DFT results

When a thin (110)-oriented layer of MnFe<sub>3</sub>PtPd (thickness ≈ 8 Å, indices referred to the ordered cell, Ni substituted for the outermost Mn) is calculated with DFT-PBEsol, the calculated band gap is 0.00 eV. We ran DFT-PBEsol on Sr<sub>4</sub>Ni<sub>4</sub>Sn<sub>2</sub>Si<sub>3</sub>Ge<sub>3</sub> (Cm, no. 8) and found that its calculated band gap is 0.00 eV. When FrAgS (Cmcm, no. 63) is calculated with HSE12, the calculated band gap is 2.95 eV. When a (010) slab of Hg<sub>3</sub>S<sub>2</sub>Se (Cmc2<sub>1</sub>, no. 36) (7.3 Å thick film) is calculated with DFT-HSE06, the calculated band gap is 1.51 eV.